tetragonal lanthanum dicarbide, C-site N, 1 of 16 replaced by DFT (PBEsol) -> average DOS within approximately ±0.4 eV of the Fermi level 0.331 states/eV per atom
H-phase Ti₂AlC, neutral missing Al atom, cell size N_atoms = 32 by r2SCAN meta-GGA -> average DOS within approximately ±0.4 eV of the Fermi level 0.461 states/eV per atom
InAlSb2 (P3m1), (11-20) surface, 8.9 Å film by DFT (PBEsol) -> E_vac − E_VBM 4.92 eV
HfSiC₂ (P3m1), Si-site Ga (site 2 of 2), 1 of 8 replaced by DFT (PBEsol) (remark: doubtful) -> ⟨d⟩ from the doped site to its 4 NNs 2.092 angstrom
As₂CrO₆ (P-31m) by DFT (PBEsol) -> volume 10.2 Å³ per atom
beta-gallium(III) selenide (Cc) by HSE06@PBE -> computed bandgap energy 1.80 eV [lab value: band gap 1.98 eV (β, 300 K, indirect, optical absorption)]
Al2GeSiO7 (Cm), (010) surface, 7.9 Å film by DFT (PBE) -> conduction band minimum below the vacuum level 4.51 eV
lead tungstate (PbWO₄) (C2/c), neutral native O interstitial, cell size N_atoms = 24 by HSE06 hybrid DFT -> computed widest gap in the density of states around E_F 2.056 eV, computed energy gap between occupied and unoccupied states 1.475 eV [lab value: undoped PbWO4 (scheelite, I41/a): band gap 3.9 eV]
NiFe (R-3m), (11-20) face, 3.7 Å thin film by DFT (PBE) -> average DOS within approximately ±0.2 eV of the Fermi level 1.198 states/eV per atom, spin polarisation in the vicinity of the Fermi level -66.09 %, maximum atom-resolved spin moment 3.000 μ_B
Zn₅S₄Se (Imm2), (100) face, 7.7 Å thin film by DFT-LDA -> E_vac − E_VBM 6.01 eV
AgZr₂ (I4/mmm), (001) face, 12.1 Å thin film by DFT (PBE) -> surface energy γ 2.30 J m⁻²
W₂MoS₃Se₃ (Cm) by HSE06@PBE -> computed smallest direct gap 2.137 eV